[HSE12s+SOC] SnHg3ZnS5 (space group R3m, rhombohedral): electron effective mass = 0.14 m₀
[PBEsol] LiAlI4 (space group I-4, tetragonal) (remark: doubtful): electron effective mass = 0.82 m₀
[PBEsol] La4SeS3Cl4 (space group Pm, monoclinic): electron effective mass = 0.76 m₀
[PBEsol] RbHgBiBrCl5 (space group P1, triclinic): electron effective mass = 0.95 m₀
[PBEsol] CaMg2In2N4 (space group Cm, monoclinic): electron effective mass = 0.13 m₀
[LDA] half-Heusler TiIrAs: electron effective mass = 0.57 m₀
[mTASK] Mg4HgO5 (space group I4/m, tetragonal): electron effective mass = 0.38 m₀
[PBEsol] NaAgMgSiTe4 (space group I-4, tetragonal) (remark: doubtful): electron effective mass = 0.68 m₀
[r2SCAN+rVV10] BeHg2Te3 (space group P3m1, trigonal) (remark: doubtful: the gap is so narrow that the bands may be inverted): electron effective mass = 0.03 m₀
[r2SCAN] Cd4S3Te (space group P3m1, trigonal): electron effective mass = 0.11 m₀
[HSE06] BSiAsN4 (space group R3, rhombohedral): electron effective mass = 0.95 m₀
[PBEsol+SOC] Hg3Se2Te (space group C2, monoclinic) (remark: doubtful: the gap is so narrow that the bands may be inverted): electron effective mass = 0.45 m₀
[r2SCAN] SnSi6C7 (space group R3m): electron effective mass = 0.43 m₀
[HSE06] PbCuAgGeS3Se (space group P1, triclinic) (remark: doubtful): electron effective mass = 0.39 m₀
[PBEsol] MgGa2Se3Te (space group P1): electron effective mass = 0.16 m₀
[PBEsol] In3Al5P6As2 (space group R3m, rhombohedral): electron effective mass = 0.35 m₀